Crystal & Space group & Functional & Result \\
\hline
SrCaF4 & I41/amd & DFT-r2SCAN & effective mass of holes in the a–b plane 2.9 mₑ; m*_h,∥c 2.3 mₑ \\
bismuth nickel telluride BiNiTe & Pmn21 & DFT-r2SCAN & ratio of absorption cross-section to particle volume for a small sphere suspended in water at wavelengths of 400 to 700 nm 13 μm²/μm³; ratio of absorption cross-section to particle volume for a small sphere suspended in water at wavelengths of 700 to 1350 nm 4.3 μm²/μm³ \\
barium hafnium oxide Ba4HfO6 & R-3c & DFT-r2SCAN & bandgap pressure coefficient α_P 20.5 meV/GPa; computed ∂E_g/∂(ln V) -1.70 eV; computed hydrostatic deformation potential of the lowest direct gap (dE/d ln V) -1.70 eV; B 83.2 GPa \\
HfZrTiNi3PdAs4 & Pm & DFT-r2SCAN & absolute value of the nuclear quadrupole coupling constant of zirconium 24.0 MHz; maximum zirconium nuclear quadrupole resonance (NQR) frequency 6.45 MHz; EFG V_zz (Ti) -2.43 ×10²¹ V/m²; quadrupole asymmetry parameter for titanium 0.67; absolute value of the nuclear quadrupole coupling constant of titanium 14.5 MHz; maximum titanium nuclear quadrupole resonance (NQR) frequency 2.96 MHz \\